r2SCAN run on Si substitution for Ni at the (101) TB in MnP-type NiSi, substituting on the most compressed Ni site, one antisite atom per 1.01 nm² (remark: not checked against measurements) finished: ΔE_seg from a substitutional site in bulk NiSi (negative = attractive) = -0.69 eV